{"formula": "NbVC2", "sg": "No. 166", "xc": "r2SCAN meta-GGA", "E_surf for the lowest-energy termination of the most easily formed face in the C-rich limit [J/m^2]": 1.42, "work function Φ for the most stable facet and termination at the C-rich limit [eV]": 3.94}
{"formula": "rock-salt TiC", "sg": "No. 225", "xc": "r2SCAN meta-GGA", "E_surf for the lowest-energy termination of the most easily formed face in the C-rich limit [J/m^2]": 1.78, "work function Φ for the most stable facet and termination at the C-rich limit [eV]": 4.61}
{"formula": "V3CAs", "sg": "Cmcm", "case": "rich: C", "xc": "DFT (PBEsol)", "E_surf for the lowest-energy termination of the most easily formed face in the C-rich limit [J/m^2]": 1.52}